Computed values

crystal, case, theory, remark, result
dissociation of adsorbed W(CH₃)₆ into adsorbed W(CH₃)₅ and CH₃ on the Si-terminated (112) surface of tetragonal WSi₂, -, RPBE//rev-vdW-DF2, -, ETS − E(gas-phase reactant) 0.41 eV
amorphous indium zinc oxide with an atomic In:Zn ratio of 1:3, "Zn atom (bonded to 5 O at 1.97 to 2.29 Å), sample 2, generated by quenching, no defect introduced", LAK on r2SCAN geometries, "such values missed their lab check; a learned potential made the glass; the sign means little, as η is near 1", ⁶⁷Zn C_Q 29.3 MHz
clean (100) surface of MgO, "surface Mg atom (bonded to 5 O; 2.2 Å below the adsorbate-free surface's top heavy atom) beside intact adsorbed SiCl4, adsorption density 0.71 nm⁻²", r2SCAN ΔSCF on r2SCAN+rVV10 geometries, "its lab check passed, but had no case like this; a bond of the surface opens", "binding energy offset of the magnesium 2p3/2 photoemission peak from the substrate's own peak 0.49 eV; Mg 2p3/2 core-level shift excluding final-state screening, relative to the same line of the substrate 0.50 eV; final-state contribution to the Mg 2p3/2 core-level shift relative to the substrate peak -0.01 eV"
hcp Ru(10-11) roughened by 0.5 monolayer of its own atoms on random lattice sites, "mean of 2 samples, cut with its top layer 0.34 Å above the next, 105 Å² surface cell", r2SCAN + Boltzmann transport, this method missed its lab check, "complement of the specularity parameter, 1 - p (0 for specular scattering) 0.880; current-direction-averaged slope of film resistivity versus inverse thickness per surface, thick-film limit 7.93 μΩ cm nm; Δρ·d per surface, thick-film limit, I ∥ [12̄10] 7.93 μΩ cm nm; Δρ·d per surface, thick-film limit, I ∥ [101̄2̄] 7.93 μΩ cm nm"